Computed values

Within r2SCAN+rVV10, Hf(OMe)4 adsorbed on bare Co(0001) (coverage 0.68 per nm², intact) is found to have a shortest Hf_ads–Co_surf bond distance of 2.56 Å, a shortest O_ads–Co_surf bond distance of 2.10 Å, a largest change in Hf-O bond length on adsorption of 0.237 Å and a largest change in C-O bond length on adsorption of 0.046 Å.